Simulation summary

At the PBE+D4 level, a slab model of the (110) surface of gallium nitride (GaN) (thickness ≈ 11 Å, In substituted for the outermost Ga) shows a CBM depth below vacuum of 4.42 eV.
At the PBEsol+D3(BJ) level, the (1 0 0) surface plane of GaIn2P3 (I-4m2) (t_film = 6.1 Å) shows a CBM depth below vacuum of 4.71 eV.
At the PBEsol level, the (010) surface of Si2COS (Cc) (9.3 Å film) shows a CBM depth below vacuum of 4.23 eV.
At the HSE06+D3(BJ) level, the (1 1 0) surface plane of NaCl-type lutetium nitride (t_film = 10.1 Å) shows a CBM depth below vacuum of 2.11 eV.